Computed values

At the PBEsol level, AlMg<sub>4</sub>Ir<sub>4</sub>B (space group #12) shows a Debye temperature derived from elastic moduli of 320.6 K. At the LDA level, ordered Mg<sub>0.2</sub>Zn<sub>0.8</sub>S (space group #82) shows a lowest q = 0 optical phonon frequency ν<sub>opt</sub> (minus sign if imaginary) of 91.89 cm-1. At the PET-OMat-S (machine-learned potential) level, Zn<sub>3</sub>Ni<sub>2</sub>Co (space group #123) shows a c<sub>44</sub> of 110.7 GPa and a Poisson's ratio (Voigt–Reuss–Hill average) of 0.360. According to r2SCAN, TaNi2Si2 (space group I4/mmm) (on the lattice of HfNi2Si2) has a DOS within ~0.2 eV of E<sub>F</sub> of 0.437 states/eV per atom. At the HISS level, copper(I) tetracyanoborate (CuBC<sub>4</sub>N<sub>4</sub>) (space group #215) (-2.4% (111) biaxial strain) shows a computed minimum vertical band gap of 5.579 eV. According to HSE06+D3(BJ), WSeCl4 (space group P-1) (on the lattice of WSCl4) has a computed bandgap of 2.25 eV. According to r2SCAN, In<sub>2</sub>Rb<sub>3</sub>I<sub>5</sub> (space group #12) has an enthalpy of formation of -1.35 eV atom⁻¹. According to PBEsol, AlGaB<sub>2</sub>N<sub>4</sub> (space group #38) has a K<sub>0</sub> of 266 GPa.